Task: estimate the RPBE//r2SCAN+rVV10 result for the etch step (*Si)2CF2 → the surface without it + CF2(g) (CF2 leaving; once the site has reacted with 1 F2; C in place of the reacting Si atom) on Si(100)-(2×1):F with one F per dimer atom (1.18 nm² cell) (remark: r2SCAN+rVV10 missed its lab check on barriers; no saddle was found).
Answer: reaction barrier 2.48 eV

Q: What does r²SCAN give for ZnTe:Cu (F-43m, [Cu] = 1.1×10²¹ cm⁻³, 6.25% of the Zn sublattice) (periodic array of neutral dopants, at the undoped r2SCAN+rVV10 lattice, no spin-orbit coupling) (remark: the same calculation in HSE06 missed its lab check)?
A: The calculated doping-induced change in the separation of the host-like conduction and valence band edges is -0.132 eV.

Q: What does TASK on r2SCAN geometries give for Re-doped ZnO (P63mc, 2.78% of Zn sites substituted, 1.2×10²¹ cm⁻³) (periodic array of neutral dopants, at the undoped r2SCAN lattice, site symmetry 1, no spin-orbit coupling) (remark: not checked against measurements; another form is close in energy, and other methods may prefer it)?
A: The calculated average energy of the third-lowest majority-spin impurity band within the band gap, referenced to the valence band maximum is 1.26 eV, the calculated bottom of the third-lowest majority-spin impurity band in the gap (above the valence band edge) is 1.18 eV, the calculated top of the third-lowest majority-spin impurity band in the gap (above the valence band edge) is 1.33 eV, the electron filling of the third-lowest in-gap impurity band in the majority-spin channel is 100 %, the share on Re of the third-lowest majority-spin impurity band in the gap is 60 % and the share on Re's neighbors of the third-lowest majority-spin impurity band in the gap is 25 %.

Task: estimate the HSE06 ΔSCF on r2SCAN+rVV10 geometries result for a Si atom (in Cl3Si; bonded to 3 Cl, and to Ti of the surface) of the adsorbed product of the step Si2Cl6 → SiCl3* + SiCl3* (SiCl3 = trichlorosilyl) on bare (110)-oriented surface of rutile-structured TiO2 (coverage 0.87 per nm²) (remark: its lab check passed, but had no case like this; the product may have lower forms).
Answer: Si 2p3/2 BE (vs. E_vac of the adsorbate-free surface, one-point calibration to experiment) 107.18 eV

Task: estimate the LAK on r2SCAN geometries result for a Ga atom (bonded to 5 O; to 4 O without the defect; 3.81 Å from the defect) at an O vacancy holding two H (charge 0; as two H on metals; the missing O was bonded to 3 Ga; nearest metals Ga at 1.7 Å, Ga at 2.1 Å, Ga at 2.9 Å, Ga at 3.2 Å and Ga at 3.5 Å) in glassy Ga2O3 (remark: such values missed their lab check; a learned potential made the glass).
Answer: nuclear quadrupole coupling constant C_Q of ⁷¹Ga -26.7 MHz

Q: What does LAK on r2SCAN geometries give for an O atom (bonded to 1 In, 1 Ga and 1 Zn; 3.49 Å from the defect) at an O vacancy (charge +2; the missing O was bonded to 1 In, 2 Ga and 1 Zn; nearest metals Zn at 2.2 Å, Ga at 2.3 Å, Ga at 2.4 Å, In at 2.5 Å and Zn at 3.4 Å) in amorphous phase of In-Ga-Zn-O with 3:1:2 cation stoichiometry (remark: such values missed their lab check; a learned potential made the glass)?
A: The nuclear quadrupole coupling constant C_Q of ¹⁷O is 4.81 MHz.

Task: estimate the PBEsol on HSE06 geometries result for Ga on In's site next to N on O's site in bixbyite In2O3 (Ia-3) (charge 0, spin 1/2, on the In site with 6 O at a mean 2.19 Å, about C1 symmetry, nucleus: N with 1 Ga at 2.00 Å and 3 In at 2.18 to 2.49 Å, part of the defect and with the most spin).
Answer: ¹⁴N isotropic hyperfine coupling constant 20.7 MHz, dipolar hyperfine coupling T of ¹⁴N (A∥ = A_iso + 2T) 32.3 MHz, ¹⁴N quadrupole coupling constant e²qQ/h 4.20 MHz and Voronoi spin population of the atom 0.736 electrons

Task: estimate the ωB97M-V/SMD//B3LYP-D4 with no outer waters result for [Ru(CH2N5)(OH)(H2O)4](aq) (octahedral, singlet, ligand bound by 1 ring N; ligand, in any protonation state: 5-aminotetrazolate).
Answer: WBI(Ru–N_ring) 0.51, bond order between ruthenium and coordinated OH⁻ from Wiberg analysis 0.46, lowest Ru–OH2 Wiberg bond index 0.21 and highest Wiberg bond index (WBI) between Ru and a coordinated water molecule 0.28